CoMn3La4Si4 in Pmm2
functional: GGA-PBEsol
formation enthalpy: -0.57 eV/atom